First-principles data

La6Ag2Zn in P-3m1 by PBEsol → lowest optical-branch frequency at the BZ center (negative for an imaginary mode) 33.69 cm-1
Fe8Al3 in R-3m by SevenNet-l3i5 (machine-learned potential) → lowest optical-branch frequency at the BZ center (negative for an imaginary mode) 94.38 cm-1
V2FeNiSn2 in I-42d by PBEsol → lowest optical-branch frequency at the BZ center (negative for an imaginary mode) 78.53 cm-1
Hf2CuGe in P21/m by r²SCAN → lowest optical-branch frequency at the BZ center (negative for an imaginary mode) 83.88 cm-1